Relaxed structures from a DFT study of the reaction N-H* + TiF4 → N-TiF3* + HF (first ligand exchange) on β-Si3N4(0001) with 6.0 NH2 and 6.0 NH per nm²

They can include metastable forms, forms that only their symmetry keeps from distorting, and reference structures, such as a clean host or a free molecule. Many lattices were held, and may come from another functional. Learned potentials proposed many of the starting structures, and made any amorphous part.

A slab (4 F, 45 H, 69 N, 45 Si and 1 Ti atoms), relaxed in r2SCAN+rVV10 with the first 60 atoms held:
164
Lattice="13.1581 0 0 -6.5791 11.3953 0 0 0 25" pbc="T T F"
H 10.907 0.976 6
H 6.859 1.361 6
H 1.971 1.461 6
H 4.328 4.775 6
H 0.28 5.159 6
H 8.55 5.26 6
H -2.251 8.573 6
H 6.859 8.958 6
H 1.971 9.058 6
H 4.546 1.866 6.36
H -0.657 2.727 6.36
H 9.269 3.005 6.359
H -2.033 5.664 6.36
H 5.922 6.525 6.36
H 2.689 6.803 6.359
H 4.546 9.463 6.36
H -0.657 10.323 6.36
H -3.89 10.602 6.359
N 8.772 0 7.197
Si 10.487 0.212 7.197
Si 7.731 1.379 7.197
Si 1.52 2.207 7.197
N -0.203 2.392 7.197
N 4.609 2.426 7.197
N 8.752 2.779 7.197
N 2.193 3.798 7.197
Si 3.908 4.011 7.197
Si 1.152 5.177 7.197
Si 8.099 6.006 7.197
N -1.97 6.225 7.197
N 6.376 6.191 7.197
N 2.173 6.577 7.197
N -4.386 7.597 7.197
Si -2.672 7.809 7.197
Si 7.731 8.975 7.197
Si 1.52 9.804 7.197
N -0.203 9.989 7.197
N 4.609 10.023 7.197
N -4.406 10.375 7.197
N 4.386 0 8.649
N 10.985 1.02 8.649
N 1.97 1.372 8.649
N 6.783 1.406 8.649
Si 5.059 1.591 8.649
Si -1.152 2.42 8.649
Si 9.251 3.586 8.649
N -2.193 3.799 8.649
N 4.406 4.818 8.649
N 0.203 5.205 8.649
N 8.549 5.171 8.649
Si -1.52 5.389 8.649
Si 5.427 6.218 8.649
Si 2.672 7.384 8.649
N 4.386 7.597 8.649
N -2.173 8.617 8.649
N 1.97 8.969 8.649
N 6.782 9.003 8.649
Si 5.059 9.188 8.649
Si -1.152 10.017 8.649
Si -3.908 11.183 8.649
Si 10.49 0.197 10.088
Si 7.735 1.387 10.103
Si 1.509 2.208 10.101
N -0.217 2.393 10.09
N 4.62 2.414 10.093
N 8.76 2.79 10.1
N 2.194 3.799 10.129
Si 3.915 3.999 10.102
Si 1.161 5.19 10.101
Si 8.086 6.008 10.103
N -1.963 6.213 10.093
N 6.36 6.189 10.095
N 2.18 6.594 10.095
N -4.387 7.598 10.129
Si -2.666 7.799 10.102
Si 7.737 8.987 10.104
Si 1.503 9.801 10.105
N -0.22 9.987 10.093
N 4.62 10.012 10.097
N -4.401 10.389 10.093
N 2.193 11.393 10.135
N 10.982 1.016 11.537
Si -1.159 2.422 11.544
N 1.947 1.371 11.552
N 6.794 1.397 11.553
Si 5.074 1.583 11.553
Si 9.241 3.606 11.559
N 4.408 4.803 11.554
N 0.214 5.215 11.552
N 8.538 5.183 11.559
Si -1.504 5.392 11.555
Si 5.415 6.206 11.557
Si 2.667 7.404 11.559
N -2.168 8.6 11.554
N 1.954 8.978 11.561
N 6.795 9.017 11.56
Si 5.079 9.185 11.561
Si -1.164 10.007 11.556
Si -3.916 11.193 11.557
N -2.199 11.394 11.644
N -2.195 3.803 11.654
N 4.387 7.601 11.652
N -0.156 2.43 12.928
N 4.555 2.453 12.926
N 8.727 2.72 12.927
N 6.418 6.205 12.94
N -2.013 6.258 12.936
N 2.173 6.516 12.931
N -0.159 10.024 12.933
N 4.573 10.067 12.945
N -4.414 10.322 12.94
Si 10.45 0.215 12.959
Si 7.695 1.361 13.037
Si 1.543 2.205 13.015
Si 3.895 4.026 13.018
Si 1.146 5.159 13.014
Si 8.112 6.011 13.024
Si -2.682 7.831 13.02
Si 7.715 8.958 13.034
Si 1.527 9.789 13.039
N 8.769 0.002 13.215
N 2.19 3.795 13.177
N -4.384 7.597 13.178
H 4.152 1.82 13.617
H -0.447 3.158 13.586
H -2.398 5.619 13.631
H 2.922 6.486 13.625
H 6.08 6.886 13.623
H 4.169 9.446 13.65
H -3.654 10.276 13.621
H -0.502 10.693 13.625
H 9.13 3.047 13.796
H 10.93 2.086 14.308
N 11.057 1.082 14.417
N 6.683 1.282 14.417
N 2.088 1.374 14.422
N 4.327 4.923 14.425
N 0.136 5.076 14.417
N -2.246 8.733 14.422
N 2.079 8.944 14.421
N 6.726 8.856 14.436
H 12.07 0.941 14.454
H 6.01 2.024 14.546
N 8.652 5.188 14.451
H 1.775 7.989 14.54
H 1.812 0.412 14.559
H 5.302 5.144 14.572
H -0.508 5.84 14.569
H -1.27 8.943 14.579
H 6.016 9.537 14.665
H 8.157 4.368 14.778
H 8.823 5.804 15.235
H 7.148 1.045 15.285
H 2.061 1.903 15.283
H 3.879 4.627 15.281
H 0.628 4.842 15.271
H -2.712 8.467 15.279
H 7.182 8.515 15.271
H 2.079 9.453 15.295
F 9.257 2.18 15.859
F 4.392 10.428 15.953
Ti 10.076 0.586 16.239
F 1.947 11.17 16.612
F 10.961 1.115 17.659

A slab (4 F, 45 H, 69 N, 45 Si and 1 Ti atoms), relaxed in r2SCAN+rVV10 with the first 60 atoms held:
164
Lattice="13.1581 0 0 -6.5791 11.3953 0 0 0 25" pbc="T T F"
H 10.907 0.976 6
H 6.859 1.361 6
H 1.971 1.461 6
H 4.328 4.775 6
H 0.28 5.159 6
H 8.55 5.26 6
H -2.251 8.573 6
H 6.859 8.958 6
H 1.971 9.058 6
H 4.546 1.866 6.36
H -0.657 2.727 6.36
H 9.269 3.005 6.359
H -2.033 5.664 6.36
H 5.922 6.525 6.36
H 2.689 6.803 6.359
H 4.546 9.463 6.36
H -0.657 10.323 6.36
H -3.89 10.602 6.359
N 8.772 0 7.197
Si 10.487 0.212 7.197
Si 7.731 1.379 7.197
Si 1.52 2.207 7.197
N -0.203 2.392 7.197
N 4.609 2.426 7.197
N 8.752 2.779 7.197
N 2.193 3.798 7.197
Si 3.908 4.011 7.197
Si 1.152 5.177 7.197
Si 8.099 6.006 7.197
N -1.97 6.225 7.197
N 6.376 6.191 7.197
N 2.173 6.577 7.197
N -4.386 7.597 7.197
Si -2.672 7.809 7.197
Si 7.731 8.975 7.197
Si 1.52 9.804 7.197
N -0.203 9.989 7.197
N 4.609 10.023 7.197
N -4.406 10.375 7.197
N 4.386 0 8.649
N 10.985 1.02 8.649
N 1.97 1.372 8.649
N 6.783 1.406 8.649
Si 5.059 1.591 8.649
Si -1.152 2.42 8.649
Si 9.251 3.586 8.649
N -2.193 3.799 8.649
N 4.406 4.818 8.649
N 0.203 5.205 8.649
N 8.549 5.171 8.649
Si -1.52 5.389 8.649
Si 5.427 6.218 8.649
Si 2.672 7.384 8.649
N 4.386 7.597 8.649
N -2.173 8.617 8.649
N 1.97 8.969 8.649
N 6.782 9.003 8.649
Si 5.059 9.188 8.649
Si -1.152 10.017 8.649
Si -3.908 11.183 8.649
Si 10.489 0.197 10.087
Si 7.735 1.386 10.103
Si 1.51 2.208 10.101
N -0.217 2.393 10.089
N 4.619 2.413 10.093
N 8.76 2.79 10.1
N 2.194 3.799 10.13
Si 3.915 3.999 10.102
Si 1.161 5.191 10.101
Si 8.085 6.009 10.103
N -1.963 6.212 10.093
N 6.36 6.19 10.095
N 2.181 6.594 10.096
N -4.387 7.598 10.129
Si -2.666 7.799 10.102
Si 7.737 8.987 10.104
Si 1.503 9.801 10.105
N -0.22 9.986 10.094
N 4.621 10.012 10.097
N -4.401 10.389 10.093
N 2.193 11.392 10.133
N 10.98 1.018 11.534
Si -1.16 2.422 11.542
N 1.948 1.371 11.553
N 6.793 1.396 11.552
Si 5.074 1.582 11.554
Si 9.24 3.606 11.559
N 4.407 4.804 11.554
N 0.214 5.215 11.552
N 8.537 5.183 11.559
Si -1.504 5.392 11.554
Si 5.414 6.207 11.557
Si 2.667 7.404 11.56
N -2.169 8.6 11.555
N 1.954 8.979 11.561
N 6.796 9.017 11.56
Si 5.08 9.187 11.562
Si -1.164 10.006 11.557
Si -3.915 11.194 11.557
N -2.198 11.393 11.644
N -2.196 3.804 11.653
N 4.387 7.603 11.654
N -0.157 2.432 12.926
N 4.556 2.453 12.927
N 8.725 2.722 12.927
N 6.417 6.207 12.94
N -2.014 6.257 12.937
N 2.173 6.518 12.933
N -0.159 10.02 12.935
N 4.577 10.073 12.945
N -4.412 10.322 12.94
Si 10.448 0.218 12.956
Si 7.695 1.361 13.036
Si 1.542 2.205 13.016
Si 3.895 4.026 13.019
Si 1.146 5.159 13.015
Si 8.11 6.012 13.023
Si -2.682 7.83 13.021
Si 7.716 8.959 13.033
Si 1.528 9.789 13.04
N 8.768 0.003 13.21
N 2.19 3.795 13.177
N -4.384 7.597 13.177
H 4.156 1.82 13.621
H -0.449 3.16 13.583
H -2.396 5.616 13.631
H 2.922 6.485 13.625
H 6.079 6.887 13.623
H -3.653 10.278 13.622
H -0.503 10.687 13.628
H 4.179 9.454 13.655
H 9.108 3.067 13.798
H 10.888 2.103 14.287
H 12.061 0.995 14.434
N 11.045 1.104 14.406
N 6.688 1.282 14.421
N 2.079 1.372 14.426
N 4.327 4.924 14.426
N 0.135 5.075 14.416
N -2.247 8.73 14.424
N 6.728 8.856 14.435
N 2.085 8.951 14.423
N 8.648 5.186 14.451
H 1.799 0.41 14.558
H 6.017 2.025 14.555
H 5.301 5.146 14.574
H -0.509 5.839 14.569
H 1.786 7.996 14.551
H -1.272 8.939 14.586
H 6.03 9.546 14.674
H 8.139 4.38 14.789
H 8.839 5.805 15.229
H 7.162 1.05 15.286
H 2.036 1.898 15.288
H 3.878 4.627 15.282
H 0.625 4.839 15.27
H -2.722 8.472 15.279
H 7.183 8.501 15.265
H 2.09 9.466 15.295
F 9.254 2.179 15.881
F 4.437 10.45 15.94
Ti 10.11 0.6 16.244
F 2 11.159 16.638
F 11.029 1.149 17.635

A slab (4 F, 45 H, 69 N, 45 Si and 1 Ti atoms), relaxed in r2SCAN+rVV10 with the first 60 atoms held:
164
Lattice="13.1581 0 0 -6.5791 11.3953 0 0 0 25" pbc="T T F"
H 10.907 0.976 6
H 6.859 1.361 6
H 1.971 1.461 6
H 4.328 4.775 6
H 0.28 5.159 6
H 8.55 5.26 6
H -2.251 8.573 6
H 6.859 8.958 6
H 1.971 9.058 6
H 4.546 1.866 6.36
H -0.657 2.727 6.36
H 9.269 3.005 6.359
H -2.033 5.664 6.36
H 5.922 6.525 6.36
H 2.689 6.803 6.359
H 4.546 9.463 6.36
H -0.657 10.323 6.36
H -3.89 10.602 6.359
N 8.772 0 7.197
Si 10.487 0.212 7.197
Si 7.731 1.379 7.197
Si 1.52 2.207 7.197
N -0.203 2.392 7.197
N 4.609 2.426 7.197
N 8.752 2.779 7.197
N 2.193 3.798 7.197
Si 3.908 4.011 7.197
Si 1.152 5.177 7.197
Si 8.099 6.006 7.197
N -1.97 6.225 7.197
N 6.376 6.191 7.197
N 2.173 6.577 7.197
N -4.386 7.597 7.197
Si -2.672 7.809 7.197
Si 7.731 8.975 7.197
Si 1.52 9.804 7.197
N -0.203 9.989 7.197
N 4.609 10.023 7.197
N -4.406 10.375 7.197
N 4.386 0 8.649
N 10.985 1.02 8.649
N 1.97 1.372 8.649
N 6.783 1.406 8.649
Si 5.059 1.591 8.649
Si -1.152 2.42 8.649
Si 9.251 3.586 8.649
N -2.193 3.799 8.649
N 4.406 4.818 8.649
N 0.203 5.205 8.649
N 8.549 5.171 8.649
Si -1.52 5.389 8.649
Si 5.427 6.218 8.649
Si 2.672 7.384 8.649
N 4.386 7.597 8.649
N -2.173 8.617 8.649
N 1.97 8.969 8.649
N 6.782 9.003 8.649
Si 5.059 9.188 8.649
Si -1.152 10.017 8.649
Si -3.908 11.183 8.649
N 8.774 0 10.135
Si 10.493 0.197 10.094
Si 7.736 1.388 10.104
Si 1.507 2.206 10.102
N -0.219 2.393 10.095
N 4.62 2.411 10.096
N 8.758 2.792 10.099
N 2.193 3.795 10.127
Si 3.914 3.995 10.101
Si 1.162 5.187 10.1
Si 8.087 6.01 10.106
N -1.96 6.214 10.095
N 6.361 6.188 10.091
N 2.177 6.592 10.094
N -4.386 7.6 10.122
Si -2.667 7.8 10.102
Si 7.738 8.988 10.102
Si 1.503 9.804 10.103
N -0.22 9.989 10.095
N 4.619 10.011 10.094
N -4.4 10.39 10.094
Si -1.168 2.42 11.548
Si 5.409 6.203 11.547
N 10.995 1.006 11.55
N 1.941 1.371 11.559
N 6.796 1.397 11.558
Si 5.077 1.581 11.558
Si 9.237 3.617 11.556
N -2.196 3.805 11.646
N 4.403 4.799 11.552
N 0.22 5.208 11.555
N 8.536 5.191 11.564
Si -1.499 5.389 11.551
Si 2.666 7.406 11.553
N 4.383 7.597 11.634
N -2.166 8.596 11.557
N 1.95 8.978 11.56
N 6.796 9.018 11.555
Si 5.08 9.177 11.551
Si -1.165 10.004 11.559
Si -3.918 11.193 11.56
N -2.199 11.393 11.649
N 4.564 2.451 12.937
N 8.731 2.729 12.92
N 6.403 6.209 12.925
N -2 6.256 12.937
N 2.176 6.53 12.934
N -0.159 10.02 12.94
N 4.555 10.043 12.93
N -4.417 10.321 12.942
Si 10.459 0.208 12.982
Si 7.713 1.367 13.034
Si 1.543 2.208 13.021
N -0.17 2.431 12.955
Si 3.901 4.025 13.02
Si 1.155 5.169 13.018
Si 8.09 6.017 13.041
Si -2.684 7.823 13.022
Si 7.718 8.95 13.027
Si 1.531 9.799 13.03
N 8.774 0.003 13.202
N 2.191 3.796 13.174
N -4.38 7.594 13.153
H 4.158 1.82 13.63
H -0.456 3.196 13.576
H 2.932 6.487 13.62
H 6.054 6.864 13.624
H 4.148 9.411 13.622
H -3.661 10.275 13.627
H -0.505 10.684 13.635
H -2.232 5.61 13.684
H 9.193 3.039 13.766
H 12.087 1.321 14.129
N 11.121 1.019 14.411
N 6.74 1.305 14.449
N 2.077 1.37 14.428
N 4.324 4.928 14.427
N 0.165 5.089 14.427
N -2.253 8.717 14.43
N 6.737 8.84 14.427
N 2.094 8.969 14.428
H 1.787 0.408 14.55
N 8.367 5.252 14.548
H 6.054 2.034 14.59
H 5.297 5.148 14.592
H -0.444 5.863 14.648
H 1.799 8.013 14.567
H -1.278 8.925 14.597
H 7.942 4.347 14.698
H 6.022 9.508 14.662
H 10.763 2.524 14.804
H 9.254 5.28 15.028
F 10.586 3.389 15.241
H 7.142 8.402 15.242
H 7.244 1.089 15.3
H 2.017 1.89 15.294
H 3.86 4.639 15.278
H 0.607 4.721 15.258
H -2.735 8.454 15.279
H 2.08 9.494 15.292
Ti 10.832 0.486 16.178
F 4.529 10.137 16.265
F 9.135 0.775 16.602
F 12.013 1.298 17.195

A slab (4 F, 45 H, 69 N, 45 Si and 1 Ti atoms), relaxed in r2SCAN+rVV10 with the first 60 atoms held:
164
Lattice="13.1581 0 0 -6.5791 11.3953 0 0 0 25" pbc="T T F"
H 10.907 0.976 6
H 6.859 1.361 6
H 1.971 1.461 6
H 4.328 4.775 6
H 0.28 5.159 6
H 8.55 5.26 6
H -2.251 8.573 6
H 6.859 8.958 6
H 1.971 9.058 6
H 4.546 1.866 6.36
H -0.657 2.727 6.36
H 9.269 3.005 6.359
H -2.033 5.664 6.36
H 5.922 6.525 6.36
H 2.689 6.803 6.359
H 4.546 9.463 6.36
H -0.657 10.323 6.36
H -3.89 10.602 6.359
N 8.772 0 7.197
Si 10.487 0.212 7.197
Si 7.731 1.379 7.197
Si 1.52 2.207 7.197
N -0.203 2.392 7.197
N 4.609 2.426 7.197
N 8.752 2.779 7.197
N 2.193 3.798 7.197
Si 3.908 4.011 7.197
Si 1.152 5.177 7.197
Si 8.099 6.006 7.197
N -1.97 6.225 7.197
N 6.376 6.191 7.197
N 2.173 6.577 7.197
N -4.386 7.597 7.197
Si -2.672 7.809 7.197
Si 7.731 8.975 7.197
Si 1.52 9.804 7.197
N -0.203 9.989 7.197
N 4.609 10.023 7.197
N -4.406 10.375 7.197
N 4.386 0 8.649
N 10.985 1.02 8.649
N 1.97 1.372 8.649
N 6.783 1.406 8.649
Si 5.059 1.591 8.649
Si -1.152 2.42 8.649
Si 9.251 3.586 8.649
N -2.193 3.799 8.649
N 4.406 4.818 8.649
N 0.203 5.205 8.649
N 8.549 5.171 8.649
Si -1.52 5.389 8.649
Si 5.427 6.218 8.649
Si 2.672 7.384 8.649
N 4.386 7.597 8.649
N -2.173 8.617 8.649
N 1.97 8.969 8.649
N 6.782 9.003 8.649
Si 5.059 9.188 8.649
Si -1.152 10.017 8.649
Si -3.908 11.183 8.649
N 8.77 0.001 10.135
Si 10.492 0.205 10.103
Si 7.737 1.394 10.105
Si 1.505 2.206 10.102
N -0.22 2.389 10.094
N 4.621 2.411 10.096
N 8.759 2.793 10.093
N 2.193 3.797 10.13
Si 3.915 3.996 10.101
Si 1.157 5.185 10.101
Si 8.088 6.007 10.102
N -1.961 6.214 10.093
N 6.362 6.19 10.093
N 2.181 6.588 10.089
N -4.384 7.597 10.129
Si -2.664 7.799 10.104
Si 7.741 8.986 10.103
Si 1.505 9.809 10.088
N -0.218 9.986 10.097
N 4.615 10.011 10.1
N -4.398 10.39 10.095
Si 2.678 7.39 11.542
N 1.969 8.973 11.535
N 10.972 1.013 11.554
N 1.955 1.378 11.555
N 6.8 1.415 11.561
Si 5.08 1.585 11.56
Si -1.167 2.411 11.555
Si 9.248 3.602 11.556
N -2.193 3.803 11.643
N 4.41 4.803 11.552
N 0.213 5.224 11.553
N 8.531 5.174 11.554
Si -1.507 5.39 11.556
Si 5.422 6.203 11.554
N -2.167 8.598 11.56
N 6.8 9.008 11.559
Si 5.082 9.186 11.559
Si -1.164 10.001 11.561
Si -3.91 11.2 11.558
N 4.393 7.596 11.653
N -2.188 11.392 11.652
N -0.153 2.426 12.928
N 4.556 2.455 12.932
N 8.76 2.722 12.933
N 6.427 6.213 12.936
N -2.013 6.257 12.939
N 2.184 6.517 12.926
N -0.147 9.995 12.944
N 4.571 10.073 12.927
N -4.41 10.33 12.94
Si 10.489 0.25 13.038
Si 7.714 1.378 13.04
Si 1.539 2.211 13.019
Si 3.895 4.025 13.014
Si 1.139 5.16 13.015
Si 8.123 6.004 13.022
Si -2.678 7.83 13.033
Si 7.731 8.962 13.023
Si 1.54 9.834 12.958
N 8.775 0 13.214
N 2.192 3.804 13.177
N 8.771 7.595 13.177
H 4.148 1.823 13.622
H 9.51 2.685 13.626
H -0.498 3.096 13.618
H -2.433 5.622 13.62
H 2.96 6.406 13.584
H 6.065 6.866 13.629
H -3.652 10.282 13.623
H -0.482 10.653 13.652
H 4.667 9.564 13.797
H 2.936 8.504 14.305
N 10.925 1.164 14.421
N 6.707 1.32 14.42
N 2.104 1.387 14.424
N 4.33 4.942 14.416
N 0.147 5.109 14.423
N 8.685 5.176 14.424
H 1.384 8.053 14.439
N -2.272 8.736 14.436
N 1.993 8.873 14.412
N 6.747 8.91 14.45
H 11.903 1.384 14.545
H 6.024 2.055 14.539
H 1.81 0.431 14.567
H 8.382 4.225 14.585
H 5.315 5.117 14.564
H -0.549 5.83 14.554
H -1.327 9.006 14.667
H 6.295 9.753 14.779
H 7.192 8.448 15.233
H 10.495 0.87 15.29
H 7.143 1.062 15.296
H 2.066 1.92 15.282
H 3.887 4.627 15.27
H 0.622 4.882 15.287
H 8.695 5.714 15.28
H -2.798 8.511 15.269
F 3.826 9.887 15.868
F 0.243 9.966 15.936
Ti 2.034 9.959 16.239
F 8.677 0.309 16.629
F 2.04 8.909 17.645

A slab (4 F, 45 H, 69 N, 45 Si and 1 Ti atoms), relaxed in r2SCAN+rVV10 with the first 60 atoms held:
164
Lattice="13.1581 0 0 -6.5791 11.3953 0 0 0 25" pbc="T T F"
H 10.907 0.976 6
H 6.859 1.361 6
H 1.971 1.461 6
H 4.328 4.775 6
H 0.28 5.159 6
H 8.55 5.26 6
H -2.251 8.573 6
H 6.859 8.958 6
H 1.971 9.058 6
H 4.546 1.866 6.36
H -0.657 2.727 6.36
H 9.269 3.005 6.359
H -2.033 5.664 6.36
H 5.922 6.525 6.36
H 2.689 6.803 6.359
H 4.546 9.463 6.36
H -0.657 10.323 6.36
H -3.89 10.602 6.359
N 8.772 0 7.197
Si 10.487 0.212 7.197
Si 7.731 1.379 7.197
Si 1.52 2.207 7.197
N -0.203 2.392 7.197
N 4.609 2.426 7.197
N 8.752 2.779 7.197
N 2.193 3.798 7.197
Si 3.908 4.011 7.197
Si 1.152 5.177 7.197
Si 8.099 6.006 7.197
N -1.97 6.225 7.197
N 6.376 6.191 7.197
N 2.173 6.577 7.197
N -4.386 7.597 7.197
Si -2.672 7.809 7.197
Si 7.731 8.975 7.197
Si 1.52 9.804 7.197
N -0.203 9.989 7.197
N 4.609 10.023 7.197
N -4.406 10.375 7.197
N 4.386 0 8.649
N 10.985 1.02 8.649
N 1.97 1.372 8.649
N 6.783 1.406 8.649
Si 5.059 1.591 8.649
Si -1.152 2.42 8.649
Si 9.251 3.586 8.649
N -2.193 3.799 8.649
N 4.406 4.818 8.649
N 0.203 5.205 8.649
N 8.549 5.171 8.649
Si -1.52 5.389 8.649
Si 5.427 6.218 8.649
Si 2.672 7.384 8.649
N 4.386 7.597 8.649
N -2.173 8.617 8.649
N 1.97 8.969 8.649
N 6.782 9.003 8.649
Si 5.059 9.188 8.649
Si -1.152 10.017 8.649
Si -3.908 11.183 8.649
N 8.771 0 10.127
Si 10.49 0.206 10.103
Si 7.738 1.393 10.102
Si 1.505 2.206 10.103
N -0.22 2.39 10.095
N 4.619 2.41 10.096
N 8.76 2.794 10.094
N 2.192 3.797 10.13
Si 3.914 3.995 10.1
Si 1.158 5.186 10.101
Si 8.088 6.006 10.101
N -1.962 6.213 10.093
N 6.363 6.189 10.092
N 2.18 6.588 10.089
N -4.384 7.597 10.13
Si -2.664 7.798 10.104
Si 7.741 8.986 10.102
Si 1.506 9.808 10.093
N -0.219 9.985 10.097
N 4.614 10.011 10.1
N -4.398 10.39 10.096
Si 2.675 7.395 11.543
N 1.964 8.973 11.543
N 10.973 1.015 11.555
N 1.954 1.377 11.556
N 6.801 1.418 11.556
Si 5.083 1.586 11.559
Si -1.166 2.41 11.556
Si 9.247 3.601 11.557
N -2.193 3.802 11.646
N 4.409 4.8 11.551
N 0.214 5.222 11.554
N 8.53 5.175 11.555
Si -1.507 5.388 11.556
Si 5.419 6.2 11.55
N 4.391 7.591 11.643
N -2.169 8.599 11.56
N 6.799 9.005 11.559
Si 5.079 9.181 11.553
Si -1.161 10 11.562
Si -3.908 11.201 11.556
N -2.187 11.393 11.653
N -0.156 2.424 12.935
N 4.566 2.457 12.934
N 8.752 2.729 12.938
N 6.424 6.212 12.933
N -2.017 6.254 12.938
N 2.19 6.511 12.927
N -0.15 9.992 12.949
N 4.572 10.06 12.927
N -4.407 10.329 12.939
Si 10.486 0.238 13.032
Si 7.722 1.371 13.03
Si 1.539 2.21 13.021
Si 3.897 4.022 13.015
Si 1.14 5.156 13.016
Si 8.119 6.002 13.022
Si -2.681 7.827 13.029
Si 7.735 8.962 13.017
Si 1.543 9.832 12.983
N 8.778 0.004 13.173
N 2.193 3.801 13.175
N 8.768 7.592 13.179
H 4.162 1.825 13.626
H 9.495 2.697 13.637
H -0.494 3.101 13.622
H -2.428 5.618 13.623
H 2.971 6.406 13.58
H 6.036 6.825 13.646
H -3.645 10.274 13.618
H -0.491 10.659 13.644
H 4.839 9.591 13.784
H 1.642 7.934 14.256
N 10.935 1.107 14.441
N 6.723 1.304 14.416
N 2.109 1.387 14.425
N 4.33 4.937 14.418
N 0.146 5.108 14.423
N 8.675 5.178 14.429
N -2.274 8.735 14.432
H 3.016 8.759 14.378
N 2.002 8.883 14.414
H 11.906 1.365 14.546
H -0.534 5.849 14.534
N 6.752 8.959 14.458
H 1.833 0.426 14.564
H 6.046 2.028 14.596
H 8.37 4.229 14.594
H 5.315 5.081 14.595
H -1.321 8.998 14.635
H 6.468 9.867 14.809
H 7.176 8.444 15.221
H 10.546 0.735 15.299
H 7.058 0.855 15.254
H 2.064 1.918 15.284
H 3.846 4.664 15.264
H 0.65 4.952 15.287
H 8.701 5.72 15.281
H -2.774 8.49 15.276
F 0.15 10.094 16.024
F 3.243 10.287 16.313
Ti 1.707 9.399 16.554
F 1.775 7.643 16.793
F 1.527 9.861 18.261

A slab (4 F, 45 H, 69 N, 45 Si and 1 Ti atoms), relaxed in r2SCAN+rVV10 with the first 60 atoms held:
164
Lattice="13.1581 0 0 -6.5791 11.3953 0 0 0 25" pbc="T T F"
H 10.907 0.976 6
H 6.859 1.361 6
H 1.971 1.461 6
H 4.328 4.775 6
H 0.28 5.159 6
H 8.55 5.26 6
H -2.251 8.573 6
H 6.859 8.958 6
H 1.971 9.058 6
H 4.546 1.866 6.36
H -0.657 2.727 6.36
H 9.269 3.005 6.359
H -2.033 5.664 6.36
H 5.922 6.525 6.36
H 2.689 6.803 6.359
H 4.546 9.463 6.36
H -0.657 10.323 6.36
H -3.89 10.602 6.359
N 8.772 0 7.197
Si 10.487 0.212 7.197
Si 7.731 1.379 7.197
Si 1.52 2.207 7.197
N -0.203 2.392 7.197
N 4.609 2.426 7.197
N 8.752 2.779 7.197
N 2.193 3.798 7.197
Si 3.908 4.011 7.197
Si 1.152 5.177 7.197
Si 8.099 6.006 7.197
N -1.97 6.225 7.197
N 6.376 6.191 7.197
N 2.173 6.577 7.197
N -4.386 7.597 7.197
Si -2.672 7.809 7.197
Si 7.731 8.975 7.197
Si 1.52 9.804 7.197
N -0.203 9.989 7.197
N 4.609 10.023 7.197
N -4.406 10.375 7.197
N 4.386 0 8.649
N 10.985 1.02 8.649
N 1.97 1.372 8.649
N 6.783 1.406 8.649
Si 5.059 1.591 8.649
Si -1.152 2.42 8.649
Si 9.251 3.586 8.649
N -2.193 3.799 8.649
N 4.406 4.818 8.649
N 0.203 5.205 8.649
N 8.549 5.171 8.649
Si -1.52 5.389 8.649
Si 5.427 6.218 8.649
Si 2.672 7.384 8.649
N 4.386 7.597 8.649
N -2.173 8.617 8.649
N 1.97 8.969 8.649
N 6.782 9.003 8.649
Si 5.059 9.188 8.649
Si -1.152 10.017 8.649
Si -3.908 11.183 8.649
N 8.77 0 10.121
Si 10.49 0.208 10.102
Si 7.738 1.394 10.102
Si 1.505 2.207 10.102
N -0.219 2.392 10.095
N 4.618 2.41 10.096
N 8.761 2.794 10.095
N 2.193 3.797 10.127
Si 3.913 3.994 10.099
Si 1.158 5.185 10.101
Si 8.089 6.007 10.101
N -1.96 6.214 10.094
N 6.363 6.188 10.092
N 2.181 6.588 10.091
N -4.385 7.597 10.125
Si -2.665 7.798 10.103
Si 7.741 8.986 10.102
Si 1.505 9.808 10.09
N -0.219 9.983 10.1
N 4.61 10.01 10.099
N -4.399 10.391 10.096
N 10.974 1.019 11.55
Si 5.419 6.198 11.549
Si 2.677 7.393 11.545
N 1.965 8.971 11.543
N 1.954 1.378 11.556
N 6.799 1.42 11.556
Si 5.082 1.585 11.56
Si -1.165 2.413 11.556
Si 9.249 3.606 11.558
N -2.19 3.807 11.647
N 4.406 4.799 11.552
N 0.219 5.225 11.556
N 8.531 5.177 11.554
Si -1.502 5.394 11.56
N 4.392 7.589 11.639
N -2.176 8.6 11.558
N 6.797 9.006 11.558
Si 5.077 9.18 11.551
Si -1.164 9.995 11.565
Si -3.908 11.202 11.557
N -2.187 11.392 11.655
N -0.159 2.418 12.938
N 4.572 2.453 12.94
N 8.75 2.738 12.939
N 6.423 6.205 12.932
N -2 6.268 12.939
N 2.191 6.526 12.946
N 4.575 10.059 12.928
N -4.409 10.332 12.941
Si 10.492 0.24 13.026
Si 7.725 1.375 13.025
Si 1.537 2.212 13.02
Si 3.899 4.017 13.014
Si 1.139 5.163 13.024
Si 8.12 6 13.023
Si -2.686 7.827 13.029
Si 7.736 8.962 13.013
Si 1.542 9.848 12.965
N -0.151 9.983 12.955
N 8.783 0.01 13.134
N 2.193 3.803 13.17
N 8.763 7.591 13.164
H 4.157 1.821 13.627
H 9.49 2.708 13.64
H -0.506 3.086 13.629
H 2.992 6.388 13.571
H -3.642 10.269 13.616
H -0.503 10.647 13.649
H -2.345 5.634 13.659
H 6.024 6.799 13.654
H 4.938 9.628 13.772
H 1.823 7.94 14.222
N 6.748 1.265 14.428
N 2.115 1.395 14.423
N 4.329 4.934 14.419
N 0.154 5.105 14.436
N 8.667 5.187 14.436
N -2.303 8.743 14.434
N 2.031 8.93 14.429
N 10.911 1.089 14.452
H 3.049 9.014 14.477
N 6.758 8.975 14.461
H 1.858 0.429 14.566
H 11.874 1.342 14.616
H 6.054 1.974 14.611
H 8.364 4.242 14.622
H 5.317 5.061 14.598
H -0.409 5.922 14.64
H -1.334 8.815 14.713
H 6.558 9.894 14.843
H 7.144 8.405 15.204
H -2.855 8.484 15.242
H 10.441 0.756 15.287
H 7.194 0.94 15.277
H 2.091 1.924 15.284
H 3.851 4.638 15.261
H 0.671 4.845 15.267
H 8.744 5.738 15.279
F 0.187 8.005 15.949
F 2.529 10.734 16.217
Ti 1.301 9.389 16.374
F -0.032 10.494 16.749
F 2.065 8.6 17.75
